DFT results

[rev-vdW-DF2] B2 adsorbed on Mo(110): shortest B-Mo distance (adsorbate B, surface Mo) = 2.12 Å, r(B–B) within the adsorbate = 1.59 Å